Calculations on orthorhombic AlYO$_{3}$ (ε$_{biax}$ = -2.4% in the (001) plane, all other strains zero) with HSE06 yield a calculated lowest direct bandgap of 7.243 eV. With r2SCAN, we obtain for MgCdO2 [R3m] (remark: without LO-TO splitting) a highest optical phonon frequency at Γ of 576 cm^-1.